[r2SCAN+U] CuCoO2 delafossite: shear modulus = 79 GPa, tensile modulus = 210 GPa
[r2SCAN+rVV10] AlAsO3 (R-3): shear modulus = 38 GPa, tensile modulus = 92 GPa